Computed values

- the reaction CCCCO* → CCC* + CO* on Mo(110): r²SCAN+rVV10//rev-vdW-DF2 (remark: the same calculation in rev-vdW-DF2 missed its lab check) activation barrier relative to the adsorbed reactant 0.69 eV
- gas-phase reaction Ta(NtBu)(OiPr)3 → Ta(NtBu)(OH)(OiPr)2 + propene: ωB97M(2)//PBE0-D3(BJ) (remark: not checked against measurements) one-step enthalpic barrier at 298 K 255.2 kJ mol⁻¹
- monoclinic P21/c ZrO2 with 12.5% of the cation sites substituted by Mo and 6.25% left vacant for charge compensation, cell and ions relaxed to zero stress, single Zr26Mo4O64 SQS cell: r²SCAN+rVV10 mean qB(Mo) 2.82 e, mean qB(Zr) 2.68 e, mean qB(O) -1.27 e
- an intermediate of the gas-phase ligand exchange MoOF4 + AlH(CH3)2 → MoH(O)F3 + Al(CH3)2F, singlet, with both the old and the new bonds: PW6B95-D3(BJ)//ωB97X-D3(BJ) (ωB97X-V for some structures) (remark: not checked against measurements) enthalpy relative to the separated reactants at 298 K -149.0 kJ mol⁻¹
- amorphous In2O3 (a-In2O3), O atom (bonded to 4 In at 2.08 to 2.41 Å), quenched sample no. 4, free of defects: LAK on r²SCAN geometries (remark: such values missed their lab check; a learned potential made the glass) oxygen-17 quadrupolar coupling C_Q -2.81 MHz
- gaseous RhF(CO)2, name: dicarbonylfluororhodium: B2GP-PLYP-D3(BJ)//ωB97X-D3(BJ) (remark: not checked against measurements) VIE 9.89 eV, IP_ad 9.73 eV, vertical EA 1.73 eV, EA_adiab 2.24 eV, VDE (anion) 2.77 eV
- amorphous HfO2 (6.7 F nm⁻²), reaction HfCl3* + F* → Hf vacancy + HfFCl3(g) at a top Hf atom (originally bonded to 5 F and 1 O), 1.19 nm² slab cell: rev-vdW-DF2//r²SCAN+rVV10 (remark: not checked against measurements; a state may be metastable; one patch of a glass that a learned potential made; the surface is metastable, as it has a lower form) E_des of the etch product 3.26 eV
- zinc-blende Si0.5Ge0.5 (space group F-43m, #216), boron at an interstitial site, an ordered alloy, charge +1, C3v symmetry, local vibrational mode: the 2nd highest of 3 found about its light atoms, mostly of atoms other than the defect's B, in a phonon gap: PBEsol at r²SCAN's lattice (remark: its lab check passed, but had no case like this; the structure may be metastable in r2SCAN; further local modes may be missing) harmonic wavenumber for a supercell of 64 lattice sites with single-k-point sampling 265 cm-1
- H loss from gas-phase C2H3Cl⁺ to give rearranged CHClCH⁺, parent molecule: chloroethylene: ωB97M-V//ωB97X-D3(BJ) (remark: not checked against measurements) energy change on dissociation at 0 K 2.90 eV
- monoclinic β polymorph of Ga2O3 (C2/m) with Ga-site Hf doping (site fraction 8.33%, dopant density 3.2×10²¹/cm³), charge-neutral periodic doping, site bonded to 6 oxygen atoms, cell fixed to the undoped r2SCAN lattice, no spin-orbit interaction: TASK on r²SCAN geometries (remark: not checked against measurements) change in VBM energy due to doping, with the host atom cores as reference -0.157 eV, spectral weight retained by the valence band edge 91 %, Hf-projected weight of the valence-band edge 0.2 %, host-core-aligned shift of the conduction band minimum (CBM) with doping 0.007 eV, band-unfolding weight of the CBM state 95 %, projection of the CBM state onto Hf 2.0 %
- (3 NH2 + 1 NH3) per 4 top Al atoms on AlN(0001), reaction N-H* + Hf(OiPr)4 → N-Hf(OiPr)3* + iPrOH (Hf(OiPr)4 = tetraisopropoxohafnium), cell footprint 1.00 nm², gas pressure set to 10 Pa: transition-state theory on r²SCAN+rVV10 (remark: this method missed its lab check on sticking probabilities; a lower path may exist; crowded by its periodic images; the polar slab has an unscreened field) Arrhenius activation energy Ea with the adsorbed state as initial state, T = 250 °C 0.89 eV, log10(ν / s⁻¹) of the reaction out of the adsorbed state at 250 °C 11.2, log10 of the forward rate constant from the adsorbed state (s⁻¹) at 250 °C 2.7, log10(k_rev/s⁻¹) at 250 °C 0.7, log10 of the reactive sticking probability at 250 °C -5.5
- wurtzite gallium nitride, arsenic–vacancy defect pair (As_{N}–V_{Ga}), charge -2, spin 1/2, about Cs symmetry, nucleus: Ga with 4 N at 1.87 to 1.97 Å, 3.38 Å from the atom with the most spin, mean of 2 alike: DD-PBE0 on HSE06 geometries ⁶⁹Ga quadrupolar coupling constant CQ -25.1 MHz, site spin magnetisation (Voronoi-cell integration) -0.001 electrons
- the reaction Ni(cyclo[CCHCHCHCH])* → Ni* + cyclo[CCHCHCHCH]* on Ni-terminated δ-Ni2Si(100) (axes b < a < c): r²SCAN+rVV10//rev-vdW-DF2 (remark: the same calculation in rev-vdW-DF2 missed its lab check; the saddle has no imaginary mode on a rigid slab) activation barrier relative to the adsorbed reactant 0.78 eV
- adsorbed acac layer on Co/Si-terminated CoSi2(110), 1.62 nm² cell, acac: acetylacetonate: rev-vdW-DF2 (remark: not checked against measurements) mean energy of formation per adspecies at a surface density of 0.6 nm⁻², relative to CH4(g), H2O(g) and H2(g) 3.68 eV, mean energy of formation per adspecies at a surface density of 1.2 nm⁻², relative to CH4(g), H2O(g) and H2(g) 3.64 eV, mean energy of formation per adspecies at a surface density of 1.9 nm⁻², relative to CH4(g), H2O(g) and H2(g) 3.71 eV, mean energy of formation per adspecies at a surface density of 2.5 nm⁻², relative to CH4(g), H2O(g) and H2(g) 3.85 eV, mean energy of formation per adspecies at a surface density of 3.1 nm⁻², relative to CH4(g), H2O(g) and H2(g) 4.23 eV, mean energy of formation per adspecies at a surface density of 3.7 nm⁻², relative to CH4(g), H2O(g) and H2(g) 4.51 eV
- H diffusion along the Σ5 (310)[001] symmetric tilt grain boundary in fcc Ag: DFT (r2SCAN) (remark: this method missed its lab check) sum of migration energy along [001] and any defect formation energy 0.09 eV, sum of migration energy along [1-30] and any defect formation energy 0.17 eV, activation energy difference relative to bulk diffusion, along the easiest direction -0.09 eV, activation enthalpy of s·δ·Dgb relative to volume diffusion, lowest-energy direction -0.30 eV
- cyclo[C(CH2)CCHCHCH] adsorbed on Sc/Si-terminated ScSi(010) (axes c < a < b): rev-vdW-DF2 (remark: this method missed its lab check) E_f (vs. CH4(g), H2(g)) 5.62 eV
- a single Nb adatom on one layer of pseudomorphic Nb on Ta(110): DFT (PBEsol) (remark: the same calculation in r2SCAN+rVV10 missed its lab check on metal adatoms; functionals disagree on its spin; the added element's arrangement is assumed) adatom binding energy relative to the free atom (negative = bound) -6.117 eV
- gas-phase reaction Ge(iPr-amd)2 → Ge(iPr-amd) + iPr-amd, iPr-amd: N,N'-diisopropylacetamidinato: a collision-limit estimate on PBE0-D3(BJ) (remark: not checked against measurements) upper bound on log10(k∞/s⁻¹) at 200 °C -8.5, upper bound on log10(k∞/s⁻¹) at 300 °C -3.1, upper bound on log10(k∞/s⁻¹) at 400 °C 0.7
- a-GaZnO (Ga:Zn = 1:1), O atom (bonded to 3 Zn at 1.87 to 1.89 Å), quenched sample no. 1, free of defects: LAK on r²SCAN geometries (remark: such values missed their lab check; a learned potential made the glass) oxygen-17 quadrupolar coupling C_Q 3.74 MHz
- non-crystalline SiO2 with 4.1 surface OH groups per square nanometer, reaction O-[C3H9Si]* + WCl5 → O-WCl4* + [C3H9Si]Cl at a full inhibitor layer of (dimethylamino)trimethylsilane (bound by SiMe3(NMe2) + H* → SiC3H9* + C2H7N; 2.8 per nm²), cell footprint 1.45 nm², gas pressure set to 10 Pa: transition-state theory on rev-vdW-DF2//r²SCAN+rVV10 (remark: not checked against measurements; one patch of a glass that a learned potential made; the slab has a lower form; with estimated vibrations) Arrhenius activation energy Ea with the adsorbed state as initial state, T = 400 °C 1.89 eV, log10 of the forward rate constant from the adsorbed state (s⁻¹) at 400 °C -1.5, log10(k_rev/s⁻¹) at 400 °C 7.1, log10 of the reactive sticking probability at 400 °C -15.9
- tetragonal barium titanate, hydrogen at an interstitial site: HSE06 + a hydrogenic model with r²SCAN's band mass (remark: the perfect host is probably unstable at 0 K; a lower state may be missing; the host's gap is unsure) (0/+) level relative to the valence band maximum 3.37 eV, (0/+) level's depth below the conduction band minimum 0.00 eV
- SiGe (F-43m) with Bi on 1.56% of the Ge sites (3.7×10²⁰ cm⁻³), ordered alloy, periodic array of neutral dopants, at the undoped r2SCAN lattice, no spin-orbit coupling: TASK on r²SCAN geometries (remark: not checked against measurements) energy of the L-point electron valley measured from the conduction-band edge, without doping 0.541 eV, doping shift ΔEL − ΔEc of the CB valley at L relative to the band edge 0.026 eV
- Cu(111) with one top-layer Cu atom replaced by Br, Br moves off-site on relaxation: rev-vdW-DF2 Δz of Br from the topmost clean-surface atoms (positive outward) 1.86 Å, Br displacement from the ideal lattice site 2.27 Å, minimum Br–Cu interatomic distance 2.42 Å, partial charge on Br from Bader analysis -0.42 e, maximum host-atom displacement Δr_max 0.05 Å
- the gas-phase dissociative electron attachment e⁻ + RuO2I2 → RuO2I + I⁻: ωB97M-V//ωB97X-D3(BJ) (remark: not checked against measurements) thermodynamic threshold energy at 0 K -1.51 eV